Compound, Space group, Case, Theory, Result
ilmenite-type TlSbO3, -, (0001) slab, "HSE06, with the vacuum from r2SCAN+rVV10", ionization energy (HSE06) 5.42 eV; electron affinity χ calculated with HSE06 2.16 eV
B1 yttrium monobismuthide, -, -, r2SCAN+rVV10, theoretical density 7.94 g/cc; ΔE vs. competing phases -281 meV per atom; cohesive energy 4.59 eV/atom; density of states at the Fermi level 0.11 per eV per atom
AcRh, Pm-3m, (210) slab, r2SCAN+rVV10, work function φ 2.61 eV
Zr2As, I4/mmm, -, DFT-r2SCAN, cell volume per atom 19.7 Å^3/atom
selenium defect in Al36Ga7In5N48, -, -, HSE (32% exact exchange), excess energy over the unstrained binary constituents 59 meV per cation
SrIrGa, P4/nmm, -, DFT-r2SCAN, cell volume per atom 22.6 Å^3/atom
BaMg2Pt2, I4/mmm, (101) surface, DFT-r2SCAN, surface energy per unit area 0.94 J m⁻²
0.95-micrometre layer of InP containing 1 × 10¹⁵ dopant atoms per cubic centimetre, -, -, "band-to-band tunnelling in the simulated diode, from HSE06-matched PBE bands", common logarithm of the tunnelling current at the onset of breakdown -13.8 A/cm²
LaYCu4H, P-6m2, -, DFT-r2SCAN, cell volume per atom 17.1 Å^3/atom
KIr2B2H, P4/mmm, (001) surface, DFT-r2SCAN, surface energy per unit area 0.36 J m⁻²
BaScInSe4, Pnma, -, r2SCAN+rVV10, magnetic moment per atom 0.00 μB/atom
CdInBr3, Pnma, -, r2SCAN+rVV10, E_f -0.93 eV/atom